## wurtzite-type ZnO(0001) capacitor with Ta-terminated TaN(111) electrodes at zero bias, 8 cation planes thick, rock-salt TaN strained to fit the film, single domain, at the interface that the polarization points away from
r²SCAN+rVV10 results
remark: not checked against measurements; an interface reacted
d(outermost film cations–first electrode plane): 3.45 Å
electrode rumpling (first atomic layer): 0.00 Å
Bader charge per unit area of the electrode half nearer the interface: 13.09 e/nm²
avg. Bader charge, outermost film O: -1.32 e
Δz_max of the film's O beyond its outermost cations: 2.38 Å

## bare C54-TiSi2(001), F atom (bonded to C; F-C 1.30 Å) of intact adsorbed hexafluorobutadiene, coverage 0.64 per nm²
PBEsol ΔSCF on r²SCAN+rVV10 geometries results
remark: its lab check passed, but had no case like this; the thin slab distorts; the surface is metastable, as it has a lower form; at best metastable, as a reacted form is lower; a charge-transfer final state, so the main line may lie higher
BE(F 1s) relative to the Fermi edge with single-line experimental calibration: 688.99 eV

## Nb [Im-3m], free-standing 0.83 nm diameter [110] nanowire, 14 atoms per repeat, 300 K, current along the wire
r²SCAN results
remark: not checked against measurements; magnetic here, unlike the bulk, perhaps spuriously; functionals differ widely on its moments
G_ball: 5.30 G₀
ballistic electrical conductance divided by cross-section area: 0.752 ×10¹⁵ S/m²
specific ballistic conductance (G/A) divided by its bulk value: 0.407
σ/σ_bulk in the constant relaxation time approximation with τ = τ_bulk: 0.290
ratio of majority-spin to total ballistic conductance: 46 %

## 4H-SiC:B (P63mc, 1.56% of C sites, [B] = 7.6×10²⁰ cm⁻³), periodic array of neutral dopants, site beside 4 Si (quasi-cubic), at the undoped r2SCAN lattice, site symmetry 3m, no spin-orbit coupling
HSE06 on r²SCAN geometries results
remark: not checked against measurements
calculated energy gap of the pure host crystal: 3.136 eV

## gas-phase dissociative electron attachment e⁻ + GaMe3(NH3) → GaMe2(NH3)⁻ (as loosely held pieces) + CH3
CCSD(T)//ωB97X-D3(BJ) results
remark: not checked against measurements
thermochemical threshold E_th(0 K): 2.70 eV

## Zr2Al4C5 [R-3m], r2SCAN structure
LAK + Boltzmann transport with a constant relaxation time results
remark: the same calculation in r2SCAN missed its lab check on Hall coefficients for a constant mean free path; so anisotropic that a polycrystal's value can lie far from the mean
ordinary R_H (B ∥ a, B → 0, 295 K): 7.53 ×10⁻¹⁰ m³/C
low-field ordinary R_H (295 K, H ∥ c): -11.2 ×10⁻¹⁰ m³/C
ordinary ⟨R_H⟩ (295 K, B → 0, orientation average): 1.29 ×10⁻¹⁰ m³/C

## atomic O adsorbed on θ-TaN(0001), with a full layer of NH in the places of the next N, coverage 1.12 per nm²
RPBE results
remark: an idealized termination; a bond of the surface opens
d_min(O_ads-Ta_surf): 1.75 Å

## 4H-SiC [P63mc], Co migration by the interstitial mechanism, path: the lowest for long-range travel within one plane, charge 0
GGA-PBEsol results
remark: the supercell may bias an open shell's anisotropy; not checked against measurements
lowest principal component of the activation elastic dipole tensor, transition state minus the orientation average of the ground state (positive if the crystal expands): 1.2 eV
intermediate principal component of the activation elastic dipole, saddle point minus orientation-averaged ground state (positive if it expands the crystal): 7.1 eV
maximum eigenvalue of the elastic dipole difference P_saddle − ⟨P_gs⟩, with ⟨ ⟩ the average over orientations (positive = expansive): 14.6 eV

## wurtzite AlN with Mg on 8.33% of the cation sites and Ta on 4.17% of the cation sites, stress-free, one quasi-random Al42Mg4Ta2N48 cell, uniform polarization reversal through the layered hexagonal structure
r²SCAN+rVV10 results
mean anion–cation relative displacement: 1.167 Å
average effective charge carried by an anion during switching: -2.97 e

## formation of the [NbO(OH)4(H2O)]⁻ anion by H⁺ release from aqueous [NbO(OH)3(H2O)2]
DLPNO-CCSD(T)/CBS//B3LYP-D4 plus ωB97M-V/SMD solvation with no outer waters and a literature proton hydration energy results
remark: the same calculation in ωB97M-V/SMD missed its lab check; the method's mean absolute error on like measurements is 4.4 log units
pKa value at 25 °C: 9.1

## amorphous In-Ga-Zn oxide (In:Ga:Zn = 5:1:6), hydroxyl's O at interstitial H (charge -1; with two electrons trapped on metals)
HSE06 ΔSCF on r²SCAN geometries results
remark: a learned potential made the glass; most sites may ionize in a larger cell; some sites aren't minima in HSE06; most sites include a lasting rearrangement of the glass; most sites are probably less stable than at charge +1
O 1s binding energy shift scatter (1σ, 16 sites): 0.61 eV

## zirconium nitride [Fm-3m], copper substitutional on nitrogen
r²SCAN results
remark: not checked against measurements
solution energy of Cu relative to bulk Cu and N2: 5.83 eV

## dissociative electron attachment to gas-phase NiBr(NH2) producing NiBr⁻ and NH2
PBE0-D3(BJ)//ωB97X-D3(BJ) results
remark: not checked against measurements; a ground state's spin is unsure
thermochemical threshold E_th(0 K): 1.63 eV

## pair of neutral Si and V atoms in vacuum, lowest electronic state found, spin-unrestricted
scalar-relativistic PBE0 results
remark: unlike r2SCAN's
difference between the numbers of majority- and minority-spin electrons at 0.8 Å: 1

## amorphous InGaZnO4 with one added Cu atom, Fermi level at mid-gap
DD-PBE0 on r²SCAN geometries results
remark: not checked against measurements; a learned potential made the glass
charge state with the lowest formation energy: 2 e

## Si–Si bond-breaking reaction between water and SiH2(OH)-Si(GeH3)3 (a cluster representing SiGe) under aqueous conditions, 3 further explicit waters, in pure water, direct path with no adduct
ωB97M-V/SMD//B3LYP-D4 results
remark: this method missed its lab check; in ωB97M-V/SMD it lies below a neighboring minimum, so is no barrier from that side
Gibbs free energy of the second transition state (H transfer) relative to the separated reactants at 25 °C: 58.0 kJ mol⁻¹

## Sr-doped polar orthorhombic ZrO2 (Pca2₁) with Sr on 9.38% of cation sites and charge-compensating vacancies on 4.69% of O sites, stress-free, one quasi-random Zr29Sr3O61 cell
GGA-PBEsol results
tr(ε^S)/3 (static, relative): 29.1
static dielectric tensor component ε_11 at fixed strain, with 1 along the long axis a: 24.2
clamped static relative permittivity along b: 28.5
ε_33^S (static, polar axis c): 34.4

## Hf(NH2) adsorbed on the Hf/N-terminated HfN(100) surface
rev-vdW-DF2 results
d_min(Hf–N), adsorbate Hf to surface N: 2.08 Å
minimum Hf(ads)-Hf(surf) bond distance: 3.10 Å
d_min(N–Hf), adsorbate N to surface Hf: 2.31 Å
Hf–N bond distance in the adsorbate: 2.15 Å
N–H bond distance in the adsorbate: 1.03 Å

## low-density amorphous InGaZnO4 (5.53 g/cm³), O atom (bonded to 2 In and 2 Zn; 2.67 Å from the defect) at an O vacancy holding two H (charge 0; as two H on metals; the missing O was bonded to 4 In; nearest metals In at 2.1 Å, In at 2.3 Å, In at 2.3 Å, In at 2.5 Å and Zn at 3.5 Å)
HSE06 on r²SCAN geometries results
remark: such values missed their lab check; a learned potential made the glass; the structure isn't a minimum in HSE06
¹⁷O QCC (C_Q): 1.68 MHz

## gas-phase reaction TeH(NMe2) → Te + HNMe2
PBE0-D3(BJ) results
remark: not checked against measurements; spin-orbit coupling is treated only roughly
reaction enthalpy at 298 K: 58.1 kJ mol⁻¹
ΔrS(298 K, 1 bar): 124 J/(mol K)

## bare W(110) versus amorphous Si3N4 with 4.3 NH2 and 4.3 NH per nm², initial uptake of bis(ethylbenzene)molybdenum after the inhibitor trimethoxy(propyl)silane (100 Pa; a full layer wherever it stays), precursor at 10 Pa
transition-state theory on rev-vdW-DF2//r²SCAN+rVV10 (no better than guessing on published processes) results
remark: this method missed its lab check on sticking probabilities; first steps on ideal surfaces, not a film's selectivity; one patch of a glass that a learned potential made; the slab has a lower form; this approach missed its lab check on selectivity
log10 of the uptake selectivity for W(110) over Si3N4 (ratio of rates) at 150 °C: -3.8

## pair of neutral K and Hg atoms in vacuum, lowest electronic state found, relative to the separate atoms
scalar-relativistic LDA results
remark: not checked against measurements
pair potential V(r) at r = 0.3 Å: 8720.1 eV
pair potential V(r) at r = 0.35 Å: 5868.1 eV
pair potential V(r) at r = 0.4 Å: 4059.2 eV
pair potential V(r) at r = 0.45 Å: 2875.8 eV
pair potential V(r) at r = 0.5 Å: 2091.5 eV
pair potential V(r) at r = 0.6 Å: 1183.1 eV

## otherwise clean GaN(10-10), band of the N-H stretch of NH bonded to three Ga (one mode per cell) at the reacting site before the step H* + H* → H2(g) (at two bonded surface atoms (Ga-H and N-H)), 1.3 nm² cell
r²SCAN+rVV10 results
wave number (harmonic): 3428 cm^-1
band position with Morse anharmonic correction: 3267 cm^-1
harmonic frequency of the deuterated isotopologue (D replacing H): 2504 cm^-1

## gas-phase dissociative electron attachment e⁻ + PhEt → CH2Ph⁻ + CH3, parent molecule: ethylbenzene
CCSD(T)//ωB97X-D3(BJ) results
remark: not checked against measurements
thermochemical threshold E_th(0 K): 2.41 eV